* monoclinic C₉H₁₁BrN₂O₄ (space group No. 4): r2SCAN+rVV10 volume 10.1 Å³/atom
* monoclinic C₁₃H₁₇Cl₂NO (space group No. 4): r2SCAN+rVV10 volume 9.4 Å³/atom